First-principles data

According to HSE06-D3(BJ)//r2SCAN+rVV10, the reaction HfBr4* → Hf vacancy + HfBr4(g) at a top Hf atom (originally bonded to 6 F) on amorphous HfOF2 (1.39 nm² cell) (remark: not checked against measurements; a state may be metastable; one site of one small amorphous model) has a desorption energy of the etch product of 2.11 eV.
At the HSE06 ΔSCF on r2SCAN geometries level, an O atom (of a hydroxyl; neighbours Zn at 1.93 Å (which has 4 O), Zn at 1.94 Å (4 O); H at 0.983 Å; 0.98 Å from the defect) at interstitial H (charge +1; as a hydroxyl; nearest metals Zn at 2.4 Å, Ga at 2.5 Å, Zn at 2.5 Å, In at 2.9 Å and In at 3.1 Å) in amorphous oxide with a metal composition of In:Ga:Zn = 3:2:1 (remark: a learned potential made the glass; without the cell's charged background, about 0.2 eV higher per unit of positive charge) shows a core-level O 1s binding-energy shift (relative to its element's mean in the defect-free film) of 0.73 eV.
At the PBEsol on HSE06 geometries level, the H–Ti complex (H_{i}–Ti_{Hf}) in HfZrO4 (Pc) (polar orthorhombic phase, Hf and Zr in alternate (001) planes, charge 0, spin 1/2, about C1 symmetry, nucleus: Zr with 7 O at 2.04 to 2.26 Å, 3.33 Å from the atom with the most spin) (remark: not checked against measurements) shows a quadrupole coupling eQVzz/h of ⁹¹Zr of 16.3 MHz.
At the RPBE-D3//r2SCAN+rVV10 level, atomic N adsorbed on fluorinated hexagonal La2O3(0001), with 15.0 F per nm² (surface concentration 0.83E14 cm-2) (remark: not checked against measurements; one of several forms of this termination; the surface is metastable, as it has a lower form; a bond of the surface opens) shows an adsorption energy (negative if bound) of -1.94 eV and an adsorption energy (against half a free N2 molecule) of 3.12 eV.